V_N + O near the Si3N4/Si(001) interface (0.3 Å into the a-Si3N4 from interface 1) was studied in HSE06 hybrid DFT (remark: one site in one model; the defect moves or rebonds away from this site; includes a wider rearrangement of the stack; its depth differs with its charge; not checked against measurements), where its energy gained on binding a free oxygen atom when the Fermi level lies at silicon mid-gap equals 9.92 eV and its O detachment energy to a free atom (electron chemical potential at the Si conduction band bottom, positive if bound) equals 8.80 eV.